Computed values

Q: What does MACE-MPA-0 (machine-learned potential) give for trigonal RbCu3TeSe [No. 156]?
A: The C44 is 13.46 GPa, the Poisson's ratio (Voigt–Reuss–Hill average) is 0.315, the polycrystalline longitudinal elastic wave velocity vl is 2.489 km s⁻¹, the vt (polycrystal) is 1.294 km s⁻¹ and the Debye temperature from elastic constants is 138.6 K.

Q: What does MACE-MPA-0 (machine-learned potential) give for rhombohedral LiAgPb2Cl6 [No. 146]?
A: The C44 is 6.08 GPa, the Poisson's ratio (Voigt–Reuss–Hill average) is 0.387, the polycrystalline longitudinal elastic wave velocity vl is 2.581 km s⁻¹, the vt (polycrystal) is 1.109 km s⁻¹ and the Debye temperature from elastic constants is 123.5 K.

Q: What does PBEsol give for tetragonal CuAl7 [No. 123]?
A: The C44 is 42.17 GPa, the Poisson's ratio (Voigt–Reuss–Hill average) is 0.328, the polycrystalline longitudinal elastic wave velocity vl is 6.400 km s⁻¹, the vt (polycrystal) is 3.241 km s⁻¹ and the Debye temperature from elastic constants is 434.5 K.

Q: What does SevenNet-l3i5 (machine-learned potential) give for hexagonal NiVP2 [No. 194]?
A: The C44 is 99.49 GPa, the Poisson's ratio (Voigt–Reuss–Hill average) is 0.358, the polycrystalline longitudinal elastic wave velocity vl is 7.224 km s⁻¹, the vt (polycrystal) is 3.400 km s⁻¹ and the Debye temperature from elastic constants is 483.8 K.

Q: What does PET-OMAD-S (machine-learned potential) give for MgCdSTe [R3m]?
A: The C44 is 10.83 GPa, the Poisson's ratio (Voigt–Reuss–Hill average) is 0.358, the polycrystalline longitudinal elastic wave velocity vl is 3.820 km s⁻¹, the vt (polycrystal) is 1.797 km s⁻¹ and the Debye temperature from elastic constants is 197.6 K.

Task: estimate the PBEsol result for tetragonal AgCo7 [No. 123].
Answer: C44 121.7 GPa, maximum spin magnetic moment on a single atom 1.692 Bohr magnetons, Poisson's ratio (Voigt–Reuss–Hill average) 0.315, polycrystalline longitudinal elastic wave velocity vl 5.833 km s⁻¹, vt (polycrystal) 3.029 km s⁻¹ and Debye temperature from elastic constants 450.5 K

Task: estimate the PET-OMat-S (machine-learned potential) result for trigonal In5AlN3P3 [No. 156].
Answer: C44 30.64 GPa, Poisson's ratio (Voigt–Reuss–Hill average) 0.303, empirical-model Hv 5.595 GPa, polycrystalline longitudinal elastic wave velocity vl 5.073 km s⁻¹, vt (polycrystal) 2.697 km s⁻¹ and Debye temperature from elastic constants 330.6 K

Task: estimate the PET-OMat-S (machine-learned potential) result for rhombohedral In3Al2P3As2 [No. 160].
Answer: C44 29.87 GPa, Poisson's ratio (Voigt–Reuss–Hill average) 0.268, empirical-model Hv 5.084 GPa, polycrystalline longitudinal elastic wave velocity vl 5.014 km s⁻¹, vt (polycrystal) 2.825 km s⁻¹ and Debye temperature from elastic constants 319.0 K

Task: estimate the PET-OMat-S (machine-learned potential) result for hexagonal ScZr2Ga6 [No. 191] (remark: doubtful: it relaxed to a cell whose proportions differ from the given one's by over 8%).
Answer: C44 62.62 GPa, Poisson's ratio (Voigt–Reuss–Hill average) 0.317, polycrystalline longitudinal elastic wave velocity vl 4.627 km s⁻¹, vt (polycrystal) 2.397 km s⁻¹ and Debye temperature from elastic constants 305.3 K

Task: estimate the PET-OMat-S (machine-learned potential) result for rhombohedral Sn2Ge2STe3 [No. 160].
Answer: C44 20.09 GPa, Poisson's ratio (Voigt–Reuss–Hill average) 0.270, polycrystalline longitudinal elastic wave velocity vl 2.986 km s⁻¹, vt (polycrystal) 1.675 km s⁻¹ and Debye temperature from elastic constants 180.8 K

Q: What does PET-MAD-S 1.6 (machine-learned potential) give for BaCaAg2P2 [P-3m1]?
A: The C44 is 32.04 GPa, the Poisson's ratio (Voigt–Reuss–Hill average) is 0.251, the polycrystalline longitudinal elastic wave velocity vl is 4.428 km s⁻¹, the vt (polycrystal) is 2.553 km s⁻¹ and the Debye temperature from elastic constants is 295.2 K.

Q: What does GFN1-xTB (tight binding) give for trigonal GaAl3P3Sb [No. 156]?
A: The C44 is 17.55 GPa, the Poisson's ratio (Voigt–Reuss–Hill average) is 0.332, the empirical-model Hv is 4.005 GPa, the polycrystalline longitudinal elastic wave velocity vl is 5.594 km s⁻¹, the vt (polycrystal) is 2.804 km s⁻¹ and the Debye temperature from elastic constants is 331.8 K.

Task: estimate the PET-OMat-S (machine-learned potential) result for InGa3AlSb5 [R3m].
Answer: C44 22.48 GPa, Poisson's ratio (Voigt–Reuss–Hill average) 0.250, empirical-model Hv 3.757 GPa, polycrystalline longitudinal elastic wave velocity vl 3.831 km s⁻¹, vt (polycrystal) 2.212 km s⁻¹ and Debye temperature from elastic constants 231.9 K

Task: estimate the SevenNet-l3i5 (machine-learned potential) result for CsZnInF6 [P312].
Answer: C44 9.73 GPa, Poisson's ratio (Voigt–Reuss–Hill average) 0.328, polycrystalline longitudinal elastic wave velocity vl 3.343 km s⁻¹, vt (polycrystal) 1.692 km s⁻¹ and Debye temperature from elastic constants 208.2 K

Task: estimate the PET-OMat-S (machine-learned potential) result for hexagonal YRhP [No. 189].
Answer: C44 72.51 GPa, Poisson's ratio (Voigt–Reuss–Hill average) 0.327, polycrystalline longitudinal elastic wave velocity vl 5.292 km s⁻¹, vt (polycrystal) 2.683 km s⁻¹ and Debye temperature from elastic constants 346.7 K

Task: estimate the HSEsol result for tetragonal AgIr2Cu [No. 123].
Answer: C44 76.07 GPa